DFT results

Calculations on a (100)-oriented Li2RuSnO6 surface (space group Pnn2) (9.8 Å thin film) with vdW-DF yield an electron affinity of 6.1 eV. With GAM, we obtain for a (100)-oriented KGeNO surface (space group Pca21) (14.4 Å thin film) an electron affinity of 2.2 eV. With EV93, we obtain for a (11-20)-oriented Mg2Zn3SSe4 surface (space group R3m) (4.0 Å thin film) an electron affinity of 2.9 eV. With HISS, we obtain for a (100)-oriented Pb2CdS3 surface (space group Imm2) (4.2 Å thin film) an electron affinity of 3.1 eV. Calculations on the (001) surface of MgB2C2 (space group Pnnm) (5.5 Å film) with PBEsol+D3(BJ) yield an electron affinity of 3.9 eV. With PBEsol+D3, we obtain for a (11-20)-oriented CaMg2S3 surface (space group P-3m1) (9.4 Å thin film) an electron affinity of 2.5 eV. Calculations on the (010) surface of NaMn3O6 (space group C2/m) (12.6 Å film) with hybrid DFT (HSE06) yield an electron affinity of 3.7 eV. With DFT (PBEsol), we obtain for the (100) surface of MgSO4 (space group I-4) (10.4 Å film) an electron affinity of 3.3 eV. With DFT (PBEsol), we obtain for a (001)-oriented BiInS3 surface (space group Pnma) (13.0 Å thin film) an electron affinity of 4.3 eV. With hybrid DFT (HSE06), we obtain for the (11-20) surface of YInSe2 (space group R3m) (4.0 Å film) an electron affinity of 2.9 eV. Calculations on a (11-20)-oriented In4P3As surface (space group R3m) (10.5 Å thin film) with DFT (PBEsol) yield an electron affinity of 4.2 eV. Calculations on the (11-20) surface of Ba2AuCuAs2 (space group P-6m2) (6.6 Å film) with SG4 yield an electron affinity of 3.3 eV.